* Er2HfS5 [Pnma]: r2SCAN effective LO phonon energy ħω_LO 36 meV
* InAg₂Nd [Fm-3m]: r2SCAN median phonon energy weighted by contribution to the resistivity at 77 K 4.9 meV
* Ti₂Y₂O₅Se₂ [I4/mmm], evaluated at temperature T = 600 K: r2SCAN median mean free path of heat-carrying phonons 5.2 nm, median phonon group velocity (heat-carrying modes) 2.9 km s⁻¹, κ-weighted median phonon relaxation time 2.0 ps
* InNiY [P-62m]: r2SCAN superconducting energy gap 0.32 meV, relative width of the superconducting gap distribution 48 %, λ_L 66 nm, coherence length ξ 140 nm, phonon-enhanced Sommerfeld coefficient 11 mJ/(K² mol of formula units), sum of the spin-up and spin-down DOS at the Fermi energy 0.94 per eV per atom